First-principles data

When L12 ScPd3 (Pm-3m) (r2SCAN structure) is calculated with r2SCAN + SOC, the areal ballistic conductance for transport normal to the (001) plane is 0.575 ×10¹⁵ S/m², the areal ballistic conductance for transport normal to the (110) plane is 0.619 ×10¹⁵ S/m² and the areal ballistic conductance for transport normal to the (111) plane is 0.649 ×10¹⁵ S/m².